First-principles data

crystal; space group; functional; mean atomic volume [Å3/atom]
Al4PAs3; Pmm2; GFN1-xTB (tight binding); 22